Simulation summary

When Ru2Rh2Co3 (space group #8) is calculated with PBEsol, the lattice constant a is 4.531 Å, the lattice constant b is 2.617 Å, the lattice constant c is 14.70 Å, the density is 11.20 g/cm³, the mean distance to the nearest neighbour is 2.536 Å and the mean distance from Rh to its 12 nearest neighbours is 2.610 Å.
We ran r2SCAN on Ge substituting for Mg in karrooite (MgTi2O5) (space group Cmcm) (1 in 6) and found that its lattice constant a is 3.730 Å, its lattice constant b is 9.784 Å, its lattice constant c is 10.08 Å, its mean distance from the doped site to its 6 nearest neighbours is 2.181 Å and its change in volume per atom is 1.333 %.